Computed values

initially clean Mo(100) with 1.3 S atoms added per nm², recoil ejection of S from the surface, kick along the outward normal to the S atom, which has 5 S-Mo bonds to the surface and is outermost, 0.79 nm² cell at 0 K
functional: r²SCAN molecular dynamics
remark: this method missed its lab check on differences between elements' cohesive energies; r2SCAN probably overstates the slab's magnetism; from the kinematics of one elastic head-on hit from behind, so not a sputtering threshold
minimum He ion energy to give the threshold recoil: 18.2 eV
minimum Ne ion energy to give the threshold recoil: 7.57 eV
minimum Ar ion energy to give the threshold recoil: 7.27 eV
minimum Kr ion energy to give the threshold recoil: 8.97 eV
minimum Xe ion energy to give the threshold recoil: 11.4 eV
minimum electron energy to give the threshold recoil: 95.9 keV

surface obtained by adding 4.7 HF units per nm² to clean Ge(100) with p(2×2) dimer buckling, recoil ejection of H from the surface, kick along the outward normal to the H atom, which has 1 H-Ge bond to the surface and lies 0.16 Å below the highest atom, 1.28 nm² cell at 0 K
functional: r²SCAN molecular dynamics
remark: this method missed its lab check on differences between elements' cohesive energies; from the kinematics of one elastic head-on hit from behind, so not a sputtering threshold
minimum He ion energy to give the threshold recoil: 5.13 eV
minimum Ne ion energy to give the threshold recoil: 18.2 eV
minimum Ar ion energy to give the threshold recoil: 34.4 eV
minimum Kr ion energy to give the threshold recoil: 70.2 eV
minimum Xe ion energy to give the threshold recoil: 109 eV
minimum electron energy to give the threshold recoil: 1.51 keV

fluorinated rutile SnO2(110), with 4.7 terminal F and 4.7 bridging F per nm², recoil ejection of O from the surface, kick along the outward normal to the O atom, which has 3 O-Sn bonds to the surface and lies 2.02 Å below the highest atom, 1.29 nm² cell at 0 K
functional: r²SCAN molecular dynamics
remark: not checked against measurements; from the kinematics of one elastic head-on hit from behind, so not a sputtering threshold
minimum He ion energy to give the threshold recoil: 13.7 eV
minimum Ne ion energy to give the threshold recoil: 8.90 eV
minimum Ar ion energy to give the threshold recoil: 10.8 eV
minimum Kr ion energy to give the threshold recoil: 16.3 eV
minimum Xe ion energy to give the threshold recoil: 22.7 eV
minimum electron energy to give the threshold recoil: 60.5 keV

NiAl (110) (bare starting surface, added chlorine coverage 4.3 nm⁻²), recoil ejection of Cl from the surface, kick along the outward normal to the Cl atom, which has 1 Cl-Ni and 1 Cl-Al bonds to the surface and is outermost, 0.92 nm² cell at 0 K
functional: r²SCAN molecular dynamics
remark: not checked against measurements; the fragment may still share charge with the slab where its flight was stopped; from the kinematics of one elastic head-on hit from behind, so not a sputtering threshold
minimum He ion energy to give the threshold recoil: 10.5 eV
minimum Ne ion energy to give the threshold recoil: 4.16 eV
minimum Ar ion energy to give the threshold recoil: 3.86 eV
minimum Kr ion energy to give the threshold recoil: 4.60 eV
minimum Xe ion energy to give the threshold recoil: 5.74 eV
minimum electron energy to give the threshold recoil: 58.8 keV

reconstructed OH-terminated a-InGaZnO4 surface, recoil ejection of Zn from the surface, kick along the outward normal to the Zn atom, which has 4 Zn-O bonds to the surface and lies 1.66 Å below the highest atom, 1.16 nm² cell at 0 K
functional: r²SCAN molecular dynamics
remark: not checked against measurements; may be off, as the trajectory didn't conserve energy well; it passes close to another atom; a learned potential made the glass; from the kinematics of one elastic head-on hit from behind, so not a sputtering threshold
minimum He ion energy to give the threshold recoil: 67.1 eV
minimum Ne ion energy to give the threshold recoil: 20.3 eV
minimum Ar ion energy to give the threshold recoil: 15.5 eV
minimum Kr ion energy to give the threshold recoil: 14.8 eV
minimum Xe ion energy to give the threshold recoil: 16.4 eV
minimum electron energy to give the threshold recoil: 329 keV

α-quartz SiO2(0001) + 7.0 HCl nm⁻² (added to the bare, siloxane-closed surface), recoil ejection of H from the surface, kick along the outward normal to the H atom and not to its ligands, which has 1 H-Cl bond to the surface or its ligands and lies 0.05 Å below the highest atom, 1.44 nm² cell at 0 K
functional: r²SCAN molecular dynamics
remark: not checked against measurements; a weaker kick sends it skimming sideways, and might free it in the end; from the kinematics of one elastic head-on hit from behind, so not a sputtering threshold
minimum He ion energy to give the threshold recoil: 9.31 eV
minimum Ne ion energy to give the threshold recoil: 33.0 eV
minimum Ar ion energy to give the threshold recoil: 62.3 eV
minimum Kr ion energy to give the threshold recoil: 127 eV
minimum Xe ion energy to give the threshold recoil: 198 eV
minimum electron energy to give the threshold recoil: 2.74 keV

(110)-oriented Si slab terminated with one H per top atom and then given 0.8 F-for-H substitutions per nm², recoil ejection of F from the surface, kick along the outward normal to the F atom, which has 1 F-Si bond to the surface and is outermost, 1.25 nm² cell at 0 K
functional: r²SCAN molecular dynamics
remark: this method missed its lab check on differences between elements' cohesive energies; from the kinematics of one elastic head-on hit from behind, so not a sputtering threshold
minimum He ion energy to give the threshold recoil: 12.0 eV
minimum Ne ion energy to give the threshold recoil: 6.91 eV
minimum Ar ion energy to give the threshold recoil: 7.90 eV
minimum Kr ion energy to give the threshold recoil: 11.4 eV
minimum Xe ion energy to give the threshold recoil: 15.6 eV
minimum electron energy to give the threshold recoil: 56.6 keV

hydroxylated wurtzite ZnO(0001), with 5.6 bridging OH per nm², recoil ejection of Zn from the surface, kick along the outward normal to the Zn atom, which has 4 Zn-O bonds to the surface and lies 2.37 Å below the highest atom, 1.08 nm² cell at 0 K
functional: r²SCAN molecular dynamics
remark: not checked against measurements; may be off, as the trajectory didn't conserve energy well; it passes close to another atom; from the kinematics of one elastic head-on hit from behind, so not a sputtering threshold
minimum He ion energy to give the threshold recoil: 55.1 eV
minimum Ne ion energy to give the threshold recoil: 16.6 eV
minimum Ar ion energy to give the threshold recoil: 12.7 eV
minimum Kr ion energy to give the threshold recoil: 12.2 eV
minimum Xe ion energy to give the threshold recoil: 13.5 eV
minimum electron energy to give the threshold recoil: 280 keV